| Formula | Symmetry | System | Functional | Remark | Result |
|---|---|---|---|---|---|
| grain boundary diffusion of Si in bcc Mo along the Σ5(310)[001] symmetric tilt boundary | - | - | r²SCAN | this method missed its lab check | diffusion barrier of the Si interstitial or interstitialcy along [001] 1.82 eV; diffusion barrier of the Si interstitial or interstitialcy along [1-30] 1.82 eV |
| β-silicon nitride | P63/m, hexagonal | vanadium incorporated on the Si sublattice, minimum-energy configuration at every charge state | r²SCAN | the supercell may bias an open shell's anisotropy; not checked against measurements | formation energy sensitivity to equibiaxial tensile strain in the (001) plane for the defect with charge 0, ∂E_form/∂ε -111 meV/%; strain sensitivity of the defect formation energy under [100] uniaxial tensile stress, signed minimum over orientations (q = 0) -48 meV/%; rate of change of the formation energy with uniaxial-stress tensile strain along [100], q = 0, highest value over orientations -16 meV/% |
| OH/H-terminated Si(100)-(2×1) (one of each per dimer, all OH on the same side of the dimer row) | - | band of the Hf-O stretch of O bonded to Hf and Si (mixed with the motion of the slab's own bonds; Si-O stretch of O bonded to Hf and Si; one mode per cell) at the reacting site after the step O-H* + HfCl4 → O-HfCl3* + HCl, 1.2 nm² per periodic cell | PBEsol | not checked against measurements; the product may have lower forms; less sure, as it couples to atoms that were held | IR intensity per cell from the dynamic dipole normal to the surface 3.0 km/mol |
| cassiterite (tin dioxide) | - | La_Sn defect, chemical potentials referenced to the elemental phases | rev-vdW-DF2 with HSE06 band edges | not checked against measurements | defect formation enthalpy with the Fermi energy at midgap -0.87 eV; preferred defect charge q with the electron chemical potential at mid-gap -1 e |
| a free-standing (-111) film of 6 cation layers cut from monoclinic (P21/c) HfO2 | - | bare, doped with 2 Sc for Hf and 1 O vacancy per 44 Å² cell, dopants in the middle layers | r²SCAN on r²SCAN+rVV10 geometries | not checked against measurements | solution energy (taking up bixbyite Sc2O3 and giving off monoclinic HfO2) 0.767 eV per Sc; magnitude of the doping-induced change in the vacuum-level step 0.13 eV |
| Al0.25Ga0.75N(0001)–Al2O3 interface structure | - | O atom (bonded to 3 Al at 1.78 to 1.86 Å; 5.3 Å from the defect's centre; 3.4 Å into the amorphous Al2O3 from the interface at the Ga face (0001) of Al0.25Ga0.75N) at an O vacancy (charge 0; 4.8 Å into the amorphous Al2O3 from the interface at the Ga face (0001) of Al0.25Ga0.75N) in a stack | r²SCAN ΔSCF on HSE06 geometries | atoms' shifts narrowly missed their lab check; one small model of the interface; the glass has partly ordered; atoms move off their sites | O 1s chemical shift relative to the same atom in the absence of the defect 0.16 eV |
| AB-type thermal ALD process (A = NiCp2, B = SiH3CH3) for NiSi2 on the Si-terminated NiSi2(111) surface | - | doses: 10 Pa for 2 s then 100 Pa for 10 s, with 5 s purges | a mean-field microkinetic model on RPBE//rev-vdW-DF2 (worse than guessing on published processes) | this model missed its lab check; growth from the precursor alone may be false; the model has no sink for the precursor's carbon, so any that stays limits growth; saturation is unsure, as dense layers rebuild the surface; no growth of NiSi2; that may be false, as this functional puts deposition too far uphill | net Ni growth per cycle at 100 °C 0.00 atoms/nm²; net Si growth per cycle at 100 °C 0.00 atoms/nm²; net Ni growth per cycle at 200 °C 0.00 atoms/nm²; net Si growth per cycle at 200 °C 0.00 atoms/nm²; net Ni growth per cycle at 300 °C 0.00 atoms/nm²; net Si growth per cycle at 300 °C 0.00 atoms/nm² |
| CO on Ir(211) | - | - | rev-vdW-DF2 | - | d_min(C–Ir), adsorbate C to surface Ir 1.86 Å; intra-adsorbate C–O bond length 1.16 Å |